## PtClBr, sheet, two layers, turned 180°, Br over Br
PBE+D3(BJ) results
mean distance to the nearest neighbour: 2.562 Å
spacing of the two layers' centres: 5.290 Å